[PET-OMat-S (machine-learned potential)] TiIr2Ga (P4/mmm, No. 123): lowest optical phonon frequency at Γ (imaginary shown as negative) = 56.18 1/cm